HSE06 ΔSCF on r2SCAN+rVV10 geometries gives a surface Zn atom (bonded to 3 O, and to Cl of the adsorbate; 1.2 Å below the adsorbate-free surface's top heavy atom) beside intact adsorbed SiCl4 on bare, unpassivated amorphous InGaZnO4 (coverage 0.86 per nm²) (remark: its lab check passed, but had no case like this; one small patch, and a learned potential made the glass; at best metastable, as a reacted form is lower) a Zn 2p3/2 binding energy shift relative to the substrate peak of 1.17 eV.
r2SCAN ΔSCF on r2SCAN+rVV10 geometries predicts that a surface Zn atom (bonded to 4 O, and to Cl of the adsorbate; 1.0 Å below the adsorbate-free surface's top heavy atom) beside the adsorbed product of the step O-H* + MoO2Cl2 → O-MoO2Cl* + HCl on hydroxylated wurtzite ZnO(0001), with 5.6 bridging OH per nm² (coverage 0.92 per nm²) (remark: its lab check passed, but had no case like this; the slab has an unscreened polarization field; the slab's own field lowers the top's lines by roughly 0.2 eV against the substrate's; the product may have lower forms) has a Zn 2p3/2 binding energy shift relative to the substrate peak of 0.38 eV and a Zn 2p3/2 BE shift from the substrate line (initial-state part only) of 0.12 eV.